formula; space group; system; functional; surface energy per unit area [J/m²]
NbAu2; P6/mmm; (10-11) surface, ending in Au over Nb; DFT-r2SCAN; 1.67
chalcopyrite CuGaTe2; -; (110) face, outermost layer CuGaTe2, subsurface CuGaTe2; r²SCAN+rVV10; 0.50
Ba2VS4; P21/m; (001) surface, ending in Ba over S; r²SCAN+rVV10; 0.54
YScO2S; No. 99; (100) face, outermost layer a half-occupied layer of YO, subsurface ScOS; DFT-r2SCAN; 1.22
Rb3Cu2Cl7; Ccce; (001) surface, ending in 2 Cl over Rb3Cu2Cl3; r²SCAN+rVV10; 0.26
PbS; No. 62; (011) face, outermost layer Pb, subsurface S; r²SCAN+rVV10; 0.45
LuBiO3; No. 62; (100) face, outermost layer 2 O, subsurface BiO, 2 Lu, BiO, 2 O, 2 O and BiO; DFT-r2SCAN; 0.98
Ba2PtZn3; Fmmm; (111) surface, ending in 2 Zn over 2 Ba; DFT-r2SCAN; 0.52